DFT results

We ran r²SCAN on TaNb14Pd intermetallic (space group Cmmm, no. 65) and found that its cell volume per atom is 17.8 Å³/atom.